Calculations on CoNiSb2 (P4mm) with r²SCAN yield a mean density of states in a window of roughly ±0.2 eV centred on EF of 0.792 states/eV per atom and an average band velocity magnitude at EF of 3.177 10⁵ m/s. Calculations on ordered Sn0.5Si0.5O2 (Cmmm) with AM05 yield a mean atomic volume of 10.1 A^3/atom. With LDA, we obtain for As2 Ga3 N5 (I-4m2) (remark: doubtful: it includes the strain energy of another functional's geometry) an E_form of 0.01 eV per atom. Calculations on a 2D sheet of Re1 Se4 V1 (in the unit cell of VReS4) with r²SCAN yield an electron affinity (EA) of 4.04 eV. With PBE+U, we obtain for Co2 Cs2 Ga2 O7 (C2/m) a net magnetic moment μ of 0.00 μB per atom. With rVV10, we obtain for a 2D sheet of tungsten disulfide an electron affinity (EA) of 4.04 eV. Calculations on ZrSnSe4 (I-4) with r²SCAN+rVV10 (remark: doubtful) yield a directional harmonic mean hole mass ⟨1/mh*⟩⁻¹ of 0.684 m₀. With GGA-PBEsol, we obtain for C2 Mn1 O6 Zn1 (R-3) an electron effective mass of 1.64 m₀. Calculations on Cs3Cl2Br (Immm) (-2.4% uniaxial strain along [100]) with GGA-PBEsol yield an εs of 6.0. Calculations on Sc2InGaN4 (Pmm2) with HSE06 yield a computed VBM–CBM gap of 2.82 eV. Calculations on a 2D sheet of chromium triiodide with WC yield a largest on-site spin moment of 2.780 Bohr magnetons. Calculations on Al6 Mo1 Ti1 (P4/mmm) (-1% uniaxial strain parallel to [001]) with LDA yield a total density of states (TDOS) at EF of 0.365 states/eV per atom and a uniaxial tensile stress (negative in compression) of -2.726 GPa. Calculations on C15 Laves phase BaRh2 with GGA-PBEsol yield a B0 of 115 GPa. With PET-OMAD-S (machine-learned potential), we obtain for In1 Lu1 N2 (P3m1) a lowest optical phonon frequency at Γ (imaginary shown as negative) of 85.77 cm^-1. With HSE06@PBE, we obtain for a 2D sheet of indium monosulfide (in-plane εxx = εyy = -1%) a computed VBM–CBM gap of 2.74 eV. Calculations on ordered Hf0.5Zr0.5O2 (Pmmn) with optB86b-vdW (remark: doubtful: it includes the strain energy of another functional's geometry) yield an E_form of -3.72 eV per atom.